First-principles data

With r2SCAN, we obtain for tetragonal Mg2AgAu in P4/mmm a highest-frequency Au NQR line of 17.6 MHz. With r2SCAN, we obtain for tetragonal UOs4B4 in I4_1/acd a highest-frequency B NQR line of 0.249 MHz. Calculations on CrCoIr6 in P-6m2 with r2SCAN yield a highest-frequency Co NQR line of 0.385 MHz.